NbMoS4 [P-6m2], -1.5% uniaxial strain along [11-20] / rev-vdW-DF2 / volume 18.6 Å³ per atom
wurtzite BP [P6$_3$mc, hexagonal] / PET-OMAD-S (machine-learned potential) / lowest zone-center optical phonon frequency (negative if imaginary) 189.8 1/cm
Lu6ZnInC2 [P4/mmm] / PBEsol / theoretical density 10.01 g/cc / average nearest-neighbor distance 2.545 Å / unit-cell parameter a 4.699 Å / c-axis length 9.424 Å / average of the 12 shortest interatomic distances from the In site 3.336 Å
Sm$_2$S$_3$ [Pnma, orthorhombic] / PET-OMat-S (machine-learned potential) / volume 23.0 Å³ per atom
CsRbH2 [P4/mmm] / PBE / harmonic mean of the directional hole effective masses 0.770 m_0 / G$_{Hill}$ 7.48 GPa / Young's modulus (Voigt–Reuss–Hill average) 17.99 GPa / elastic stiffness c11 19.69 GPa / elastic stiffness c12 6.40 GPa
Co3Al [P-3m1], -3% uniaxial strain along [11-20] / PBE / DOS within ~0.4 eV of E$_F$ 0.991 states/eV per atom / maximum local spin moment 1.721 μB / energy relative to the unstrained structure 8.283 meV per atom / longitudinal stress in uniaxial tension (+) or compression (−) -8.083 GPa
ordered In$_{0.25}$Ga$_{0.75}$Se$_{0.75}$S$_{0.25}$ [P3m1, trigonal], +1.5% uniaxial deformation along [0001] / PBE+D3(BJ) / electron band mass 0.12 m_0
SiGe [P63/mmc] / r²SCAN / ⟨v$_F$⟩ 12.20 10⁵ m/s / energy relative to the Pmna phase 447.6 meV per atom
Hf4CN2 [Cmme], at 2.5 GPa / r²SCAN / longest Hf–X distance (X = first-shell neighbor) 2.277 Å / volumetric strain -1.046 %
VTiO$_4$ [I$\bar{4}$m2, tetragonal], +2.4% (110) biaxial strain / PBEsol / volume 11.2 Å³ per atom
CuSbTe$_2$ [R$\bar{3}$m, rhombohedral] / r²SCAN / volume 25.6 Å³ per atom
CrW$_2$O$_9$ [Cmmm, orthorhombic] / vdW-DF2 / DOS within ~0.4 eV of E$_F$ 0.241 states/eV per atom